First-principles data

Y3LuSc2O9 in P3m1, No. 156 | DFT (PBEsol) | hole mass (harmonic mean over directions) 1.136 m_e